Computed values

With HISS, we obtain for V_O with added S near the a-La2O3/a-SiO2 interface (0.5 Å into the amorphous La2O3 from interface 1) (remark: one site in one model; includes a wider rearrangement of the stack; its depth differs with its charge; not checked against measurements) a binding energy of S relative to a free S atom (positive if bound), Fermi level at the CBM of amorphous La2O3 of 6.55 eV.
Calculations on a near-interface Si2O≡Si• center with added S in HfO2/Si(001) (0.5 Å into the Si from interface 1, the upper (001) face of Si against HfO2) with r2SCAN (remark: one site in one model; the site was built around H, so may be tight; a lower structure may be missing; the passivant also bonds to other atoms; the defect moves or rebonds away from this site; not checked against measurements) yield an energy gain on capture of a free S atom (positive if bound) without change of the charge state +1 of 4.21 eV and an E_bind (isolated S atom reference, EF = E_VBM(Si), > 0 if bound) of 4.20 eV.